Simulation summary

crystal, system, method, remark, net Mo gain per ALD cycle at a substrate temperature of 400 °C [atoms/nm²]
"thermal ALD of Mo on Mo(110) from Mo(N(CH3)2)4, then NH3, then H2", "doses: 10 Pa for 2 s then 100 Pa for 10 s then 100 Pa for 10 s, with 5 s purges", a mean-field microkinetic model on r2SCAN+rVV10//rev-vdW-DF2 (worse than guessing on published processes), "this model missed its lab check; the model has no sink for the precursor's carbon, so any that stays limits growth; saturation is unsure, as dense layers rebuild the surface; no growth of Mo, with solid MoC favoured; that may be false, as this functional puts deposition too far uphill", 0.0074